[vdW-DF2] BaAg2SnSe3Te (No. 1), -1% (001) biaxial strain: theoretical E_g^dir = 0.384 eV
[HSE12] Sn2HfPbO6 (No. 146): theoretical E_g^dir = 2.143 eV
[HISS] PPbF7 (No. 2): theoretical E_g^dir = 7.901 eV
[r²SCAN] C16H28N2S2Zn (C2): theoretical E_g^dir = 2.500 eV
[DSH] CH3Cl3Sn (Pnma), at 2 GPa: theoretical E_g^dir = 6.622 eV
[DD-r2SCANH] chalcopyrite CuBSe2: theoretical E_g^dir = 2.404 eV, median photon energy of the optical transitions = 5.874 eV
[DD-PBE0] CGa4Cl6O (R3m): theoretical E_g^dir = 4.388 eV
[GGA-PBEsol] Ge9Si7 (No. 156): theoretical E_g^dir = 0.384 eV